optB88-vdW on rev-vdW-DF2 geometries gives an ordered monolayer of the thiol C6HF5S (R-SH → RS* + H*, R = pentafluorophenyl, H* on a surface anion) on bare (101)-oriented anatase TiO2 substrate (coverage 3.45 molecules nm⁻², 2 per surface cell) (remark: not checked against measurements) a monolayer formation energy per molecule from the uncoated substrate and the vapor (negative values favorable) of -1.21 eV.
BEEF-vdW on rev-vdW-DF2 geometries predicts that an ordered monolayer of the thiol C11H24S (R-SH → RS* + ½ H2, R = undecyl) on clean Ir(111) (coverage 3.93 molecules nm⁻², 1 per surface cell) (remark: not checked against measurements; a thicker slab probably binds a little more strongly) has a monolayer formation energy per molecule from the uncoated substrate and the vapor (negative values favorable) of -2.05 eV.